Relaxed structures from a DFT study of the reaction H2O* → OH* + H* on Ir(111) precovered with 7.8 Cl per nm²

They can include metastable forms and reference structures, such as a clean host or a free molecule. Learned potentials proposed many of the starting structures, and made any amorphous part.

A slab (Cl8Ir96), relaxed in rev-vdW-DF2 with the first 64 atoms held:
104
Lattice="10.9144 0 0 -5.4572 9.4522 0 0 0 27.5" pbc="T T F"
Ir 1.364 0.788 6
Ir 4.093 0.788 6
Ir 6.822 0.788 6
Ir 9.55 0.788 6
Ir 0 3.151 6
Ir 2.729 3.151 6
Ir 5.457 3.151 6
Ir 8.186 3.151 6
Ir -1.364 5.514 6
Ir 1.364 5.514 6
Ir 4.093 5.514 6
Ir 6.822 5.514 6
Ir -2.729 7.877 6
Ir 0 7.877 6
Ir 2.729 7.877 6
Ir 5.457 7.877 6
Ir 0 0 8.228
Ir 2.729 0 8.228
Ir 5.457 0 8.228
Ir 8.186 0 8.228
Ir -1.364 2.363 8.228
Ir 1.364 2.363 8.228
Ir 4.093 2.363 8.228
Ir 6.822 2.363 8.228
Ir -2.729 4.726 8.228
Ir 0 4.726 8.228
Ir 2.729 4.726 8.228
Ir 5.457 4.726 8.228
Ir -4.093 7.089 8.228
Ir -1.364 7.089 8.228
Ir 1.364 7.089 8.228
Ir 4.093 7.089 8.228
Ir 0 1.575 10.456
Ir 2.729 1.575 10.456
Ir 5.457 1.575 10.456
Ir 8.186 1.575 10.456
Ir -1.364 3.938 10.456
Ir 1.364 3.938 10.456
Ir 4.093 3.938 10.456
Ir 6.822 3.938 10.456
Ir -2.729 6.301 10.456
Ir 0 6.301 10.456
Ir 2.729 6.301 10.456
Ir 5.457 6.301 10.456
Ir -4.093 8.665 10.456
Ir -1.364 8.665 10.456
Ir 1.364 8.665 10.456
Ir 4.093 8.665 10.456
Ir 1.364 0.788 12.684
Ir 4.093 0.788 12.684
Ir 6.822 0.788 12.684
Ir 9.55 0.788 12.684
Ir 0 3.151 12.684
Ir 2.729 3.151 12.684
Ir 5.457 3.151 12.684
Ir 8.186 3.151 12.684
Ir -1.364 5.514 12.684
Ir 1.364 5.514 12.684
Ir 4.093 5.514 12.684
Ir 6.822 5.514 12.684
Ir -2.729 7.877 12.684
Ir 0 7.877 12.684
Ir 2.729 7.877 12.684
Ir 5.457 7.877 12.684
Ir 0.012 0.007 14.87
Ir 2.732 0.005 14.939
Ir 8.19 -0.001 14.91
Ir -1.367 2.378 14.891
Ir 6.83 2.369 14.942
Ir 0.008 4.721 14.866
Ir 2.738 4.721 14.95
Ir -4.082 7.075 14.883
Ir -1.36 7.091 14.867
Ir 1.364 7.087 14.875
Ir 4.096 7.072 14.883
Ir 0.002 9.448 14.942
Ir 1.37 2.355 14.95
Ir 4.088 2.371 14.956
Ir -2.729 4.727 14.95
Ir 5.463 4.714 14.969
Ir 0.012 6.302 17.004
Ir 4.099 8.648 17.003
Ir -4.091 8.676 17.044
Ir -0.012 1.572 17.079
Ir 5.477 1.556 17.085
Ir 8.185 1.574 17.098
Ir 1.36 3.946 17.085
Ir -1.343 3.968 17.072
Ir -2.693 6.309 17.081
Ir 2.706 6.312 17.086
Ir 5.476 6.281 17.075
Ir -1.34 8.659 17.11
Ir 1.359 8.67 17.112
Ir 2.734 1.558 17.165
Ir 4.091 3.945 17.167
Ir 6.843 3.931 17.169
Cl 5.579 7.76 19.009
Cl 9.513 1.336 19.115
Cl 0.068 4.348 19.104
Cl -1.897 7.407 19.133
Cl 2.007 7.532 19.151
Cl 3.887 4.326 19.428
Cl 2.541 1.357 19.453
Cl 7.12 3.966 19.458
